- ordered Cd0.5Zn0.5S0.25Te0.75 (Pm), neutral Te-on-S antisite defect, simulation box of 32 atoms: HSE12s calculated largest energy gap near the Fermi level 1.883 eV, calculated E_LUMO − E_HOMO 1.883 eV
- CsMg4Bi3 (P4/mmm), Zn substitutional on Mg, substitution level 1/16: HSE06 calculated largest energy gap near the Fermi level 1.146 eV, calculated E_LUMO − E_HOMO 1.146 eV
- Ca3SbBr3 (Pm-3m), neutral Br vacancy, 28-atom cell: HSE06 calculated largest energy gap near the Fermi level 1.446 eV, calculated E_LUMO − E_HOMO 0.815 eV, total spin magnetic moment of the cell 1 μ_B, largest single-site spin moment (m_max) 0.042 μ_B
- ordered PbS0.75Se0.25 (Cmmm), neutral Se-on-Pb antisite defect (site 3 of 4), simulation box of 32 atoms: DSH calculated largest energy gap near the Fermi level 0.770 eV, calculated E_LUMO − E_HOMO 0.770 eV
- cotunnite HfO2, Co substitutional on Hf, Co doping level: 12.5%: evGW0@r²SCAN (remark: doubtful: the cells may be in different spin or electronic states, so their differences needn't come from the stated change) calculated largest energy gap near the Fermi level 1.834 eV, calculated E_LUMO − E_HOMO 1.834 eV; vs lab value: undoped HfO2 (monoclinic, P21/c): band gap = 5.7 eV
- Pb7S3Se3Te (P1), neutral vacant Se site (site 2 of 3), simulation box of 28 atoms: HSE06 calculated largest energy gap near the Fermi level 0.802 eV, calculated E_LUMO − E_HOMO 0.802 eV
- orthorhombic SiAs2, Al substitutional on Si (site 1 of 2), substitution level 1/16: r²SCAN+D3(BJ) calculated largest energy gap near the Fermi level 0.862 eV, calculated E_LUMO − E_HOMO 0.000 eV
- RbH3O2 (Cmc21): HSE06 calculated largest energy gap near the Fermi level 5.939 eV, calculated E_LUMO − E_HOMO 5.939 eV
- CdZn6O7 (Imm2), neutral O vacancy (site 3 of 4), 28-atom cell: ωB97X calculated largest energy gap near the Fermi level 6.564 eV, calculated E_LUMO − E_HOMO 6.564 eV
- HfSeH2 (R3m), neutral vacant Hf site, simulation box of 32 atoms: BLYP (remark: doubtful) calculated largest energy gap near the Fermi level 0.607 eV
- Fr2LiInCl6 (Fm-3m), neutral Li interstitial, simulation box of 30 atoms: PBEsol calculated largest energy gap near the Fermi level 2.490 eV, calculated E_LUMO − E_HOMO 0.000 eV
- Sn3PtSSe7 (P1): GW (G0W0@r²SCAN) (remark: doubtful) calculated largest energy gap near the Fermi level 0.759 eV, calculated E_LUMO − E_HOMO 0.759 eV
- RbCrO3Cl (P21/c): DD-PBE0 calculated largest energy gap near the Fermi level 5.947 eV, calculated E_LUMO − E_HOMO 5.947 eV
- LiNbO3-type ZnTiO3 (R3c), Mg substitutional on Ti, Mg doping level: 12.5%: HSE06 calculated largest energy gap near the Fermi level 3.853 eV, calculated E_LUMO − E_HOMO 0.200 eV, total spin magnetic moment of the cell 2 μ_B, largest single-site spin moment (m_max) 0.193 μ_B; vs lab value: undoped ZnTiO3 (R-3): band gap = 3.1 eV
- zinc-blende InP (F-43m): TASK calculated largest energy gap near the Fermi level 1.744 eV, calculated E_LUMO − E_HOMO 1.744 eV; vs lab value: band gap = 1.35 eV (sphalerite, at Γ)
- In2S3 (R-3c): HSE06 calculated largest energy gap near the Fermi level 1.458 eV, calculated E_LUMO − E_HOMO 1.458 eV; vs lab value: In2S3 (I41/amd): band gap = 2.1 eV